WMoAs2Br2 (P3m1, no. 156), +2% biaxial strain in the (0001) plane
functional: evGW0@PBEsol
computed bandgap: 0.8 eV

Sr2SiPtO6 (I4/m), on the lattice of Sr2TiPtO6
functional: N12-SX
computed bandgap: 1.7 eV

Ga2AlP3 (C222, no. 21)
functional: M11
computed bandgap: 6.2 eV

SbSO (I4/mmm), at 6 GPa
functional: HSE
computed bandgap: 0.0 eV

Sc2Zr3N4 (P-3m1, no. 164)
functional: GGA-PBEsol
computed bandgap: 0.0 eV

CH4N2Te (P21212, no. 18), at 0.5 GPa
functional: M06-SX
computed bandgap: 3.1 eV

CuBSi4N4 (P-43m, no. 215)
functional: LDA
computed bandgap: 0.2 eV

C6Cl2N2S4 (P21/c, no. 14), at 8 GPa
functional: HISS
computed bandgap: 0.8 eV

LaYAl2O6 (Pmma), Pmma order with 67% unlike pairs
functional: TPSS
computed bandgap: 4.0 eV

TaSn4S6Se4 (P3m1, no. 156)
functional: rev-vdW-DF2
computed bandgap: 0.0 eV

CO2 (R-3c, no. 167)
functional: TM
computed bandgap: 6.6 eV

Mo2Ga3Si (Fdd2, no. 43), on the lattice of V2Ga3Si
functional: r²SCAN
computed bandgap: 0.0 eV

Sb4As2SeS2 (P1, no. 1), P1 order
functional: optB88-vdW
computed bandgap: 0.0 eV

SnTe2 (Pnnm)
functional: HSE
computed bandgap: 0.0 eV

AgYPo2 (P4/mmm, no. 123)
functional: GGA-PBEsol
computed bandgap: 0.0 eV

α-SrSiO3 (C2/c, no. 15), -1.2% uniaxial strain along [010]
functional: r²SCAN
computed bandgap: 5.3 eV

FeCo (R-3m, no. 166), on the lattice of FePt
functional: PBEsol+DMFT
computed bandgap: 0.0 eV
experiment: unstrained FeCo (phase not stated): band gap 0 eV (metallic, no gap)

Ba3CoV2O9 (P-3m1, no. 164)
functional: PBEsol+DMFT
computed bandgap: 1.5 eV

AgLi2IrH6 (P-3m1, no. 164), +0.5% biaxial strain in the (0001) plane
functional: HSE
computed bandgap: 3.1 eV

C18H16O4S2 (P21/c, no. 14), at 4 GPa
functional: optB86b-vdW
computed bandgap: 2.6 eV

Cd5BeS3Te3 (Cm), -3.6% biaxial strain in the (001) plane
functional: LAK
computed bandgap: 1.3 eV

Sn4Pb2STe5 (P3m1, no. 156), -1.5% uniaxial strain along [11-20]
functional: r²SCAN
remark: doubtful: the cells may differ in a second way, such as a distortion that only some of them made, so their differences needn't come from the stated change
computed bandgap: 0.4 eV

Bi2O2Se (I4/mmm, no. 139), +0.75% uniaxial strain along [100]
functional: GGA-PBEsol
computed bandgap: 0.4 eV

antiperovskite Lu3AlC (Pm-3m)
functional: OFR2
computed bandgap: 0.0 eV